N12-SX predicts that Si(010) surface (P21/m, #11) (9.6 Å slab, dangling bonds saturated with H) has a calculated band gap of 2.44 eV. When bulk Si (diamond, Fd-3m) is measured, the band gap is 1.11 eV (298 K).
PBEsol predicts that the neutral silver vacancy (site 2 of 2) in AgH2SO5 (P-1, #2) (36 atoms per supercell, pure elements as reference) has a formation energy of 1.51 eV.